DFT results

## monoclinic MnCrF₄ (space group P2₁/c), (001) face, terminated by F over F and MnCr
r2SCAN+U results
mean in-plane tensile surface stress: 0.5 N/m

## triclinic GeV₂O₆ (space group P1̄), (011̄) face, terminated by half a plane of O over VO
r²SCAN results
mean in-plane tensile surface stress: 2.1 N/m

## orthorhombic Ni₃Sn (space group Pmmn), (001) face, terminated by Sn over Ni
r²SCAN results
mean in-plane tensile surface stress: 3.2 N/m

## cubic Y₃Pd₂₀P₆ (space group Fm3̄m), (111) face, terminated by 3 Pd over 3 Pd and 3 P
r²SCAN results
mean in-plane tensile surface stress: 1.5 N/m

## monoclinic Mg₈Rh₂Pd (space group C2/m), (010) face, terminated by Mg₈Rh₂Pd over Mg₈Rh₂Pd
r²SCAN results
mean in-plane tensile surface stress: 0.9 N/m

## trigonal Ti₆Sn₂N (space group P3̄m1), (101̄1) face, terminated by 2 Ti over TiSn
r²SCAN results
mean in-plane tensile surface stress: 0.2 N/m

## LaIrSiP (space group P4/nmm), (001) surface, ending in P over La
r²SCAN results
mean in-plane tensile surface stress: 1.2 N/m

## hexagonal YScZn₂Sn₂ (space group P6₃/mmc), (101̄0) face, terminated by 0.5 Sc (out of YSc) over Zn (out of ZnSn), Sn (out of ZnSn), YSc₀.₅ (out of YSc) and ZnSn
r²SCAN results
mean in-plane tensile surface stress: 0.7 N/m

## monoclinic SnNb₅Se₈ (space group C2/m), (201) face, terminated by half a plane of Sn over Se
r²SCAN results
mean in-plane tensile surface stress: 0.2 N/m

## Sc6Al2O (space group Fm-3m), (110) surface, ending in half a plane of Sc over Sc2Al2O
r²SCAN results
mean in-plane tensile surface stress: 1.0 N/m

## tetragonal Sc₂Rh₅AlB₂ (space group P4/mbm), (110) face, terminated by half a plane of Al over ScRh₂
r²SCAN results
mean in-plane tensile surface stress: 1.9 N/m

## orthorhombic HfZr₂N (space group Cmc2₁), (010) face, terminated by Zr over Hf
r²SCAN results
mean in-plane tensile surface stress: 1.8 N/m